Computed values

At the r²SCAN level, RhMg8 in I4/mmm, #139 shows an avg. Im ε_inter for λ from 800 to 2500 nm of 47.

According to r²SCAN, Bi2IrHf6 in P-62m, #189 has an avg. Im ε_inter for λ from 800 to 2500 nm of 31.

According to r²SCAN, Ti4GeSiN2 in P-6m2, #187 has an avg. Im ε_inter for λ from 800 to 2500 nm of 33.

According to r²SCAN, Pd8Ga2Sn in Immm has an avg. Im ε_inter for λ from 800 to 2500 nm of 33.